First-principles data

| Crystal | Case | Method | Remark | log10 uptake rate on Cu(111) minus log10 uptake rate on SiO2 at 150 °C | log10 uptake rate on Cu(111) minus log10 uptake rate on SiO2 at 250 °C | log10 uptake rate on Cu(111) minus log10 uptake rate on SiO2 at 350 °C |
|---|---|---|---|---|---|---|
| bare Cu(111) versus amorphous SiO2 with 4.1 OH per nm² | initial uptake of pentakis(dimethylamido)tantalum after the inhibitor acetylacetone (enol) (100 Pa; a layer with a one-molecule gap in each cell wherever it stays), precursor at 10 Pa | transition-state theory on rev-vdW-DF2//r2SCAN+rVV10 (no better than guessing on published processes) | this method missed its lab check on sticking probabilities; first steps on ideal surfaces, not a film's selectivity; one patch of a glass that a learned potential made; the slab has a lower form; this approach missed its lab check on selectivity; uptake on Cu(111) may be too high | -0.9 | -1.8 | -2.3 |